DFT results

## α-aluminum(III) oxide in R-3c, H_i-Si_Al, charge -1, spin 1/2, about C3 symmetry, nucleus: Al with 6 O at 1.88 to 1.96 Å, 3.1 Å from the atom with the most spin
PBEsol on HSE06 geometries results
quadrupole coupling constant CQ(²⁷Al): 2.05 MHz
spin-up minus spin-down electron count in the atom's Voronoi cell: 0.001 electrons

## aluminium nitride (AlN), H_i-V_Al, charge 0, spin 1, about Cs symmetry, nucleus: Al with 4 N at 1.87 to 1.89 Å, 1.89 Å from the atom with the most spin, mean of 2 alike
PBEsol on HSE06 geometries results
quadrupole coupling constant CQ(²⁷Al): 3.18 MHz
spin-up minus spin-down electron count in the atom's Voronoi cell: 0.005 electrons